{"compound": "the reaction Ir(acac)* + O* → Ir(CH3C(O)CHC(CH2)O)* + OH* on Ir(100)", "system": "acac: acetylacetonate", "method": "rev-vdW-DF2", "remark": "this method missed its lab check", "E_act vs. separately adsorbed reactants [eV]": 0.95}